{"formula": "BaCe2MnN4", "sg": "Cmcm", "xc": "DFT-r2SCAN", "abs(C_Q) for Mn [MHz]": 33.5, "highest Mn NQR frequency [MHz]": 9.96}
{"formula": "C4H2CdN2O2", "sg": "C2/c", "xc": "r2SCAN+rVV10", "number of electrons in occupied 4d states per Cd atom": 10, "centroid of the occupied Cd 4d PDOS (E_VBM = 0) [eV]": -7.31, "number of electrons in occupied 2p states per C atom": 2.3, "centroid of the occupied C 2p PDOS (E_VBM = 0) [eV]": -5.68, "number of electrons in occupied 2p states per O atom": 4.8, "centroid of the occupied O 2p PDOS (E_VBM = 0) [eV]": -3.81}